Computed values

monoclinic La<sub>4</sub>SiPSe<sub>2</sub> [P2/m, monoclinic] / r2SCAN+rVV10 / average QTAIM atomic volume of La: 23.3 Å^3 / average QTAIM atomic volume of Si: 35.2 Å^3 / average QTAIM atomic volume of P: 33.1 Å^3 / average QTAIM atomic volume of Se: 34.2 Å^3
triclinic C<sub>26</sub>H<sub>22</sub>N<sub>4</sub>O<sub>10</sub>Zn<sub>2</sub> [P-1, triclinic] / r2SCAN+rVV10 / average QTAIM atomic volume of N: 12.8 Å^3 / average QTAIM atomic volume of H: 6.0 Å^3 / average QTAIM atomic volume of Zn: 10.7 Å^3 / average QTAIM atomic volume of C: 9.2 Å^3 / average QTAIM atomic volume of O: 16.0 Å^3
orthorhombic ScHfB<sub>4</sub> [Immm, orthorhombic] / r²SCAN / average QTAIM atomic volume of Sc: 9.1 Å^3 / average QTAIM atomic volume of Hf: 11.8 Å^3 / average QTAIM atomic volume of B: 9.7 Å^3
RbAuP [Cmce] / r2SCAN+rVV10 / average QTAIM atomic volume of Rb: 26.8 Å^3 / average QTAIM atomic volume of Au: 30.8 Å^3 / average QTAIM atomic volume of P: 25.2 Å^3
Na$_{2}$K$_{3}$RbAs$_{2}$ [P3m1, No. 156] / r2SCAN+rVV10 / average QTAIM atomic volume of Rb: 32.0 Å^3 / average QTAIM atomic volume of K: 24.8 Å^3 / average QTAIM atomic volume of Na: 13.6 Å^3 / average QTAIM atomic volume of As: 63.2 Å^3
triclinic C<sub>14</sub>H<sub>10</sub>ClN<sub>3</sub>O<sub>4</sub> [P-1, triclinic] / r2SCAN+rVV10 / average QTAIM atomic volume of C: 9.3 Å^3 / average QTAIM atomic volume of H: 5.3 Å^3 / average QTAIM atomic volume of O: 16.6 Å^3 / average QTAIM atomic volume of N: 11.1 Å^3 / average QTAIM atomic volume of Cl: 30.3 Å^3
monoclinic K<sub>3</sub>Ag(SCN)<sub>4</sub> [P2<sub>1</sub>/c, monoclinic] / r²SCAN / average QTAIM atomic volume of K: 21.6 Å^3 / average QTAIM atomic volume of Ag: 23.7 Å^3 / average QTAIM atomic volume of C: 12.0 Å^3 / average QTAIM atomic volume of N: 22.8 Å^3 / average QTAIM atomic volume of S: 29.8 Å^3
triclinic RbNbO<sub>3</sub> / r²SCAN / average QTAIM atomic volume of Rb: 26.9 Å^3 / average QTAIM atomic volume of Nb: 9.5 Å^3 / average QTAIM atomic volume of O: 16.6 Å^3
triclinic ZnCl<sub>6</sub> [P-1, triclinic] / r2SCAN+rVV10 / average QTAIM atomic volume of Zn: 10.6 Å^3 / average QTAIM atomic volume of Cl: 25.7 Å^3
MgAgAs-type ErAuSn / r²SCAN / average QTAIM atomic volume of Er: 16.7 Å^3 / average QTAIM atomic volume of Au: 28.3 Å^3 / average QTAIM atomic volume of Sn: 28.1 Å^3
orthorhombic NaNp<sub>2</sub>F<sub>9</sub> [Pnma, orthorhombic] / r2SCAN+U / average QTAIM atomic volume of Na: 9.2 Å^3 / average QTAIM atomic volume of Np: 14.6 Å^3 / average QTAIM atomic volume of F: 13.9 Å^3
monoclinic Ag<sub>3</sub>Au<sub>4</sub>Ga<sub>2</sub> [C2/m, monoclinic] / r²SCAN / average QTAIM atomic volume of Ag: 16.1 Å^3 / average QTAIM atomic volume of Au: 20.1 Å^3 / average QTAIM atomic volume of Ga: 12.9 Å^3